Computed values

compound	space group	method	formation energy per atom [eV/atom]
Heusler Co2FeSn	Fm-3m	DFT (r2SCAN)	-0.07
Ca2SnO4	Pbam	r2SCAN+D3(BJ)-ATM	-2.79